At the PET-OMat-S (machine-learned potential) level, tetragonal Mg<sub>2</sub>HgZnSe<sub>4</sub> (I-42m, No. 121) shows a Hill-averaged shear modulus G<sub>H</sub> of 17.81 GPa, a Young's modulus E in the Hill approximation of 47.41 GPa, an elastic stiffness coefficient c<sub>11</sub> of 61.91 GPa, an elastic stiffness coefficient c<sub>12</sub> of 39.86 GPa, an elastic stiffness coefficient c<sub>13</sub> of 39.38 GPa and an elastic stiffness coefficient c<sub>33</sub> of 59.57 GPa.
According to rVV10, the (101) surface of MgSc4Zr (P4/mmm) (12.4 Å film) has a computed energy gap of 0.0 eV.
At the MACE-MPA-0 (machine-learned potential) level, cubic TiRuFeAl (F-43m, No. 216) shows a softest optical mode frequency at q = 0 (negative if unstable) of 213.3 cm-1.
According to r²SCAN, neutral Pd on the In site (PdIn) (site 3 of 3) in tetragonal PdIn<sub>6</sub> (P4/mmm, No. 123) (28-atom cell) has a density of states within about 0.4 eV of the Fermi energy of 0.401 states/eV per atom.
At the GGA-PBEsol level, S substituting for Sb in GaAl3N2Sb2 (Cmm2) (1 in 8) shows a density of states within about 0.4 eV of the Fermi energy of 0.235 states/eV per atom.
At the r²SCAN level, a substitutional Fe impurity at the Al site (FeAl) (6-fold site) in sillimanite (Al<sub>2</sub>SiO<sub>5</sub>) (1 in 8) shows a total spin magnetic moment of the cell of 5 Bohr magnetons and a largest on-site spin moment of 4.082 Bohr magnetons.
According to HSE, neutral Ni on the Pt site (NiPt) in tetragonal W<sub>6</sub>PtNi (P4/mmm, No. 123) (32-atom cell) has a density of states within about 0.4 eV of the Fermi energy of 0.625 states/eV per atom.
According to GGA-PBEsol, monoclinic SnGe<sub>3</sub>SSe<sub>3</sub> (Pm, No. 6) has an enthalpy of formation of -0.3 eV per atom.
At the r²SCAN level, a (010)-oriented surface of orthorhombic FePd<sub>6</sub>Au<sub>5</sub> (Cmmm, No. 65) (6.0 Å film) shows a γ<sub>surf</sub> of 1.3 J/m2.
According to LDA, tetragonal AgAl (P4/mmm, No. 123) has a computed energy gap of 0.0 eV.
At the r²SCAN+D3(BJ) level, a substitutional Sb impurity at the Te site (SbTe) (site 3 of 3) in triclinic Pt<sub>5</sub>Se<sub>7</sub>Te<sub>3</sub> (P1, No. 1) (1 in 6) shows a density of states within about 0.4 eV of the Fermi energy of 0.236 states/eV per atom.
According to HSE, the (010) surface of CdZn4Se2Te3 (Cm) (4.2 Å film) has a γ<sub>surf</sub> of 0.2 J/m2.
According to HSE, a (11-20)-oriented surface of rhombohedral KNbO<sub>3</sub> (R-3, No. 148) (10.9 Å film) has a computed energy gap of 5.5 eV.
At the r²SCAN level, a substitutional Cd impurity at the As site (CdAs) in luzonite Cu<sub>3</sub>AsS<sub>4</sub> (1 in 4) shows an energy of substitution of -0.4 eV.
At the GGA-PBEsol level, orthorhombic Nb<sub>5</sub>Sn (Cmmm, No. 65) (remark: without LO-TO splitting) shows a maximum zone-center phonon frequency (no LO-TO splitting) of 251 cm-1.
At the r²SCAN+rVV10 level, a neutral Sb vacancy in Sc3Zr3MnSb2 (P-62m) (27-atom cell) shows a density of states within about 0.4 eV of the Fermi energy of 0.844 states/eV per atom, a degree of spin polarisation around E<sub>F</sub> of 26.61 %, a total spin magnetic moment of the cell of 5.857 Bohr magnetons and a largest on-site spin moment of 3.062 Bohr magnetons.